Crystal & Symmetry & Case & Theory & Result \\
\hline
MgSnBi2 & I-42d & (116) surface & r2SCAN+rVV10 & specific surface energy 0.5 J/m² \\
HfSnSe3 & Pnma & - & r2SCAN+rVV10 & formation energy per atom -1.1 eV atom⁻¹ \\
NiZnAs(210) surface & No. 215 & spin-unpolarized & r2SCAN & work function Φ 4.7 eV \\
MgNiO$_3$ & No. 12 & - & r2SCAN+rVV10 & net spin moment 0.0 μ_B/atom \\
LaAl$_3$O$_6$ & No. 15 & - & r2SCAN & self-trapped hole level depth 2.62 eV; stabilisation energy of the self-trapped hole relative to the delocalised hole 1.13 eV \\
CaScAl3O7 & P21/c & - & HSE06 & calculated band gap 5.8 eV \\
Lu6MgPt7 & R-3 & (02-21) surface & r2SCAN & work function Φ 3.6 eV \\
MnFe3Co4 & Im-3m & (310) surface & r2SCAN & specific surface energy 2.9 J/m² \\